Computed values

PBEsol on HSE06 geometries run on β-Ga2O3 (C2/m), W on Ga's site, charge 0, spin 3/2, on the Ga site with 6 O at a mean 2.00 Å, about Cs symmetry, nucleus: Ga with 4 O at 1.83 to 1.86 Å, 3.36 Å from the atom with the most spin, mean of 2 alike (remark: the isotropic part lacks core polarization) finished: isotropic hf interaction constant a of ⁶⁹Ga = 48.5 MHz, axial hyperfine coupling constant b of ⁶⁹Ga (with A∥ = a + 2b) = 0.95 MHz
DD-PBE0 on HSE06 geometries run on gallium nitride, interstitial Li atom adjacent to a Cd-on-Ga substitution (Li_i–Cd_Ga), charge +1, spin 1/2, about Cs symmetry, nucleus: Ga with 4 N at 1.94 Å, 1.94 Å from the atom with the most spin, mean of 2 alike (remark: the isotropic part lacks core polarization) finished: isotropic hf interaction constant a of ⁶⁹Ga = -86.9 MHz, axial hyperfine coupling constant b of ⁶⁹Ga (with A∥ = a + 2b) = 2.36 MHz